DFT results

formula & space group & case & theory & remark & highest zone-center phonon [cm⁻¹] \\
\hline
ordered Ga0.25Al0.75N & P3m1 & 10 GPa & r2SCAN & without LO-TO splitting & 874 \\
Al1 Co1 F5 & Immm & - & r2SCAN & without LO-TO splitting & 751 \\